DFT results

| crystal | symmetry | theory | result |
|---|---|---|---|
| TiPdAu2 intermetallic | Pmmn, #59 | PBEsol | resistivity ρ at 300 K 22 μΩ-cm |
| NiPd2In3 intermetallic | P-3m1, #164 | PBEsol | bulk modulus K 138 GPa |
| Sc2SeS | P63/mmc | r2SCAN | basal-plane resistivity due to electron-phonon scattering at 300 K 33.76 μΩ-cm; c-axis resistivity due to electron-phonon scattering at 300 K 97.26 μΩ-cm; dimensionless electron–phonon coupling λel-ph 0.215; average distance an electron travels between collisions at 300 K 7.748 nm |
| Cu2CdGeSeS3 | P1 | r2SCANh | theoretical VBM–CBM gap 1.4 eV |